Simulation summary

## CLa₂N₂O₄Si in P2₁/c, no. 14
r2SCAN shifted to the HSE06 gap results
refractive index at 589 nm (at 48° from c): 1.86
refractive index at 589 nm (along b): 1.94
refractive index at 589 nm (at 32° from a): 2.04

## CaCl₆In₂Sn in R3, no. 146
r2SCAN+rVV10 shifted to the HSE06 gap results
refractive index at 589 nm (across c): 2.12
refractive index at 589 nm (along c): 2.11

## C7H5NOS in P-1
r2SCAN+rVV10 shifted to the HSE06 gap results
refractive index at 589 nm (at 35° from c): 1.71
refractive index at 589 nm (perpendicular to the bc plane): 2.02
refractive index at 589 nm (at 46° from b): 2.20

## Ba₂O₆TeTi in R3, no. 146
r2SCAN shifted to the HSE06 gap results
refractive index at 589 nm (across c): 2.29
refractive index at 589 nm (along c): 2.15

## HP₅Sr₈ in I4̄, no. 82
r2SCAN+rVV10 shifted to the HSE06 gap results
refractive index at 589 nm (across c): 3.02
refractive index at 589 nm (along c): 3.15

## Al₄Am₃LaO₁₂ in C2, no. 5
r2SCAN shifted to the HSE06 gap results
refractive index at 589 nm (at 45° from c): 2.13
refractive index at 589 nm (along b): 2.15
refractive index at 589 nm (at 26° from a): 2.31

## C₄H₈AgFN₈ in P1̄, no. 2
r2SCAN+rVV10 shifted to the HSE06 gap results
refractive index at 589 nm (at 49° from b): 1.59
refractive index at 589 nm (at 46° from c): 1.67
refractive index at 589 nm (at 30° from a): 2.07

## Li3TbY2Se6 in C2/m
r2SCAN shifted to the HSE06 gap results
refractive index at 589 nm (perpendicular to the ab plane): 2.53
refractive index at 589 nm (along a): 2.67
refractive index at 589 nm (along b): 2.67